Simulation summary

PBEsol predicts that Bi2Ru6Ti4SbAs (space group Cm, monoclinic) (remark: doubtful: the gap is so narrow that the bands may be inverted) has a mean electron effective mass of 0.66 m_e. HSE06 predicts that Tl3Cs2I4Br (space group C2/m, monoclinic) has a formation energy of -1.21 eV/atom. r2SCAN gives Pb3Y6GeSi4 (space group P1, triclinic) a mean distance from Pb to its 9 nearest neighbours of 3.184 Å. AK13 predicts that In4GaBP6 (space group Cm, monoclinic) (remark: doubtful) has a mean electron effective mass of 0.47 m_e. r2SCAN predicts that Hg substituting for Li in NaLi2LaP2 (space group P-3m1) (1 in 18) has a lattice constant a of 4.320 Å, a lattice constant c of 7.175 Å, a mean distance from the doped site to its 7 nearest neighbours of 2.830 Å and a change in volume per atom of 0.659 %. HSE06 predicts that the Cu_Mo defect in A15 trimolybdenum silicide (space group Pm-3n, cubic) (substituted fraction x = 1/24) has a density of states within about 0.4 eV of the Fermi level of 0.385 states/eV per atom. r²SCAN+SOC gives the Zn_Ag defect (site 4 of 5) in Al4CuAg5 (space group Pm, monoclinic) (substituted fraction x = 1/20) a density of states within about 0.4 eV of the Fermi level of 0.242 states/eV per atom. optB86b-vdW predicts that Rh substituting for In in delafossite CuInO2 (space group R-3m) (1 in 7) (remark: doubtful: it includes the strain energy of another functional's geometry) has a substitution energy of 1.94 eV.